Calculated properties

bare (001) surface of C54-TiSi2, surface Ti atom (bonded to 8 Si, and to Cl and Zr of the adsorbate; level with the adsorbate-free surface's top heavy atom; one of 2 alike) beside intact adsorbed ZrCl4, surface concentration Γ = 0.64 nm⁻² by r²SCAN ΔSCF on r²SCAN+rVV10 geometries (remark: its lab check passed, but had no case like this; the thin slab distorts; the surface is metastable, as it has a lower form; partly dissociated, with a bond stretched by over 18%; its calibration, in a metal, may not carry over) -> Ti 2p3/2 BE (vs. E_F, one-point calibration to experiment) 453.96 eV
bare anatase TiO2(001), surface Ti atom (bonded to 5 O; 0.6 Å below the surface's top heavy atom; one of 9 alike) by HSE06 ΔSCF on r²SCAN+rVV10 geometries (remark: the real surface's full reconstruction is left out; its calibration, in a metal, may not carry over; less sure, as electrons probably drifted into a level that the hole pulls down; less sure for a transition metal in a compound) -> titanium 2p3/2 ionisation energy referred to the vacuum level and calibrated against one measured line 462.69 eV
gaseous tetrakis(diethylamido)titanium (Ti(NEt2)4), Ti atom (bonded to 4 N), free molecule by r²SCAN ΔSCF on r²SCAN+rVV10 geometries (remark: its calibration, in a metal, may not carry over; less sure for a transition metal in a compound) -> titanium 2p3/2 ionisation energy referred to the vacuum level and calibrated against one measured line 460.38 eV
bare (100) face of TiN, surface Ti atom (bonded to 5 N, and to Br of the adsorbate; 0.1 Å below the adsorbate-free surface's top heavy atom; one of 4 alike) beside intact adsorbed HfBr4, surface concentration Γ = 0.86 nm⁻² by RPBE ΔSCF on r²SCAN+rVV10 geometries (remark: its lab check passed, but had no case like this; its calibration, in a metal, may not carry over) -> Ti 2p3/2 BE (vs. E_F, one-point calibration to experiment) 454.77 eV
monoclinic HfO2(010) between TiN(001) electrodes, Ti atom (bonded to 1 O at 2.05 Å and 5 N at 2.07 to 2.23 Å; in the electrode's outer plane) in a stack by PBEsol ΔSCF on r²SCAN geometries (remark: atoms' shifts narrowly missed their lab check; one small model of the interface; the stack has a lower, rebuilt form) -> Ti 2p3/2 BE (vs. E_F, calibrated to one measured line) 455.97 eV, Ti 2p core-level shift relative to the mean binding energy inside the electrode 0.45 eV, initial-state Ti 2p CLS (vs. electrode interior average) 0.49 eV, screening part of the Ti 2p XPS chemical shift, measured from the mean peak position inside the electrode -0.04 eV
OH-terminated amorphous Al2O3 (7.2 OH nm⁻²), Ti atom (bonded to 4 O, and to O of the surface) of intact adsorbed Ti(OMe)4, surface concentration Γ = 0.90 nm⁻² by r²SCAN ΔSCF on r²SCAN+rVV10 geometries (remark: its lab check passed, but had no case like this; one small patch, and a learned potential made the glass; the surface is metastable, as it has a lower form; its calibration, in a metal, may not carry over; less sure, as electrons probably drifted into a level that the hole pulls down; less sure for a transition metal in a compound) -> binding energy E_b of the titanium 2p3/2 level with respect to the vacuum level of the surface without adsorbates (calibrated to one measured line) 463.03 eV
amorphous ZrO2 between TiN(001) electrodes with 5.2 more O per nm², Ti atom (bonded to 2 O at 1.86 to 2.00 Å and 5 N at 2.10 to 2.42 Å; bonded to the added O; in the electrode's outer plane) at interstitial O (1.9 Å into the amorphous ZrO2 from the electrode's outer plane) in a stack by PBEsol ΔSCF on r²SCAN geometries (remark: atoms' shifts narrowly missed their lab check; one small model of the interface; includes a wider rearrangement of the stack) -> Ti 2p3/2 BE (vs. E_F, calibrated to one measured line) 456.46 eV, Ti 2p binding energy shift with respect to the average peak position within the electrode without the defect 0.93 eV, initial-state Ti 2p CLS vs. the mean electrode-interior line without the defect 0.72 eV, screening term of ΔBE(Ti 2p) vs. avg. BE inside the electrode without the defect 0.21 eV
orthorhombic Hf0.5Zr0.5O2 between TiN(111) electrodes with 5.6 more O per nm², Ti atom (bonded to 7 O at 2.08 to 2.23 Å and 1 Zr at 2.62 Å; 3.1 Å from the defect's centre; 2.5 Å into the orthorhombic Hf0.5Zr0.5O2 from the electrode's outer plane that the polarization points towards) at Al on N's site (in the electrode's outer plane that the polarization points towards) in a stack by PBEsol ΔSCF on r²SCAN geometries (remark: atoms' shifts narrowly missed their lab check; one small model of the interface; the oxide has a head-to-head domain wall; includes a wider rearrangement of the stack; atoms move off their sites) -> Ti 2p3/2 BE (vs. E_F, calibrated to one measured line) 455.21 eV, Ti 2p binding energy shift with respect to the average peak position within the electrode without the defect -0.39 eV, initial-state Ti 2p CLS vs. the mean electrode-interior line without the defect -0.56 eV, screening term of ΔBE(Ti 2p) vs. avg. BE inside the electrode without the defect 0.17 eV
gaseous (cyclopentadienyl)trimethoxotitanium (TiCp(OMe)3), Ti atom (bonded to 3 O and 5 C), free molecule by PBEsol ΔSCF on r²SCAN+rVV10 geometries (remark: its calibration, in a metal, may not carry over; less sure for a transition metal in a compound) -> titanium 2p3/2 ionisation energy referred to the vacuum level and calibrated against one measured line 461.88 eV
clean Ir(111) surface, Ti atom (in I2Ti; bonded to 2 I, and to 4 Ir of the surface) of reacted TiI4 (split into I2Ti (on Ir) and 2 × I (on Ir)), surface concentration Γ = 0.98 nm⁻² by PBEsol ΔSCF on r²SCAN+rVV10 geometries (remark: its lab check passed, but had no case like this; its calibration, in a metal, may not carry over; other products may be lower; less sure for a transition metal in a compound) -> Ti 2p3/2 BE (vs. E_F, one-point calibration to experiment) 454.35 eV